Computed values

Within r²SCAN ΔSCF on r²SCAN+rVV10 geometries, a C atom (bonded to 2 C and N) of intact adsorbed aniline on clean amorphous Al$_2$O$_3$ surface (coverage 0.90 per nm²) (remark: one small patch, and a learned potential made the glass) is found to have a binding energy E$_b$ of the carbon 1s level with respect to the vacuum level of the surface without adsorbates (calibrated to one measured line) of 292.15 eV.
Within HSE06 ΔSCF on r²SCAN+rVV10 geometries, a C atom (in C11H20O2; bonded to O and 2 C, and to N of the surface) of reacted 2,2,6,6-tetramethyl-3,5-heptanedione (enol) (inserted into a surface Si-N bond) on amorphous Si$_3$N$_4$ with areal densities of 4.3 × 10¹⁴ NH$_2$/cm² and 4.3 × 10¹⁴ NH/cm² (coverage 0.43 per nm²) (remark: its lab check passed, but had no case like this; one small patch, and a learned potential made the glass; the surface is metastable, as it has a lower form; other products may be lower) is found to have a binding energy E$_b$ of the carbon 1s level with respect to the vacuum level of the surface without adsorbates (calibrated to one measured line) of 291.32 eV.
Within HSE06 ΔSCF on r²SCAN+rVV10 geometries, a C atom (in a molecule with no bond to the surface; bonded to H, 2 C and Zr; one of 5 alike) of intact adsorbed ZrCp(NMe2)3 on α-cristobalite SiO2(101) with 2.4 OSiMe3 and 2.4 OH per nm² (coverage 0.61 per nm²) (remark: its lab check passed, but had no case like this; one of several forms of this termination) is found to have a binding energy E$_b$ of the carbon 1s level with respect to the vacuum level of the surface without adsorbates (calibrated to one measured line) of 289.23 eV.
A C atom (bonded to 3 H and C; one of 2 alike) of intact adsorbed iPrOH on MgO(100) (clean surface) (coverage 0.71 per nm²) was studied in HSE06 ΔSCF on r²SCAN+rVV10 geometries, where its binding energy E$_b$ of the carbon 1s level with respect to the vacuum level of the surface without adsorbates (calibrated to one measured line) equals 289.83 eV.
Within HSE06 ΔSCF on r²SCAN+rVV10 geometries, a C atom (bonded to H, 2 C and Hf; one of 5 alike) of intact adsorbed HfCp(NMe2)3 on clean m-HfO$_2$(001) (coverage 0.95 per nm²) (remark: its lab check passed, but had no case like this; the surface is metastable, as it has a lower form; partly dissociated, with a bond stretched by over 18%; a bond of the surface opens) is found to have a binding energy E$_b$ of the carbon 1s level with respect to the vacuum level of the surface without adsorbates (calibrated to one measured line) of 289.68 eV.
A C atom (in C4H10O3P; bonded to 2 H, C and P) of reacted BuPO3H2 (split into C4H10O3P (on Mo) and H (on O)) on Mo(110) with half a monolayer of O adsorbed at three-fold hollows in a (2×1) pattern (coverage 0.55 per nm²) was studied in PBEsol ΔSCF on r²SCAN+rVV10 geometries (remark: its lab check passed, but had no case like this; other products may be lower), where its C 1s BE (vs. E$_F$, one-point calibration to experiment) equals 285.31 eV.
Within r²SCAN ΔSCF on r²SCAN+rVV10 geometries, a C atom (in C8H24N4Ta; bonded to 3 H and N; one of 8 alike) of the adsorbed product of the step O-H* + Ta(NMe2)5 → O-Ta(NMe2)4* + HNMe2 on non-crystalline Ta$_2$O$_5$ carrying 4.7 OH per nm² of surface (coverage 0.79 per nm²) (remark: its lab check passed, but had no case like this; one small patch, and a learned potential made the glass; the surface is metastable, as it has a lower form; the product may have lower forms) is found to have a binding energy E$_b$ of the carbon 1s level with respect to the vacuum level of the surface without adsorbates (calibrated to one measured line) of 289.73 eV.
Within r²SCAN ΔSCF on r²SCAN+rVV10 geometries, a C atom (bonded to O and Mo, and to N of the surface; C-O 1.33 Å, C-Mo 2.22 Å, C-surface N 1.35 Å) of intact adsorbed Mo(CO)6 on AlN(10$\bar{1}$0) (clean surface) (coverage 1.08 per nm²) (remark: its lab check passed, but had no case like this; a bond of the surface opens; less sure, as electrons probably drifted into a level that the hole pulls down) is found to have a binding energy E$_b$ of the carbon 1s level with respect to the vacuum level of the surface without adsorbates (calibrated to one measured line) of 290.86 eV.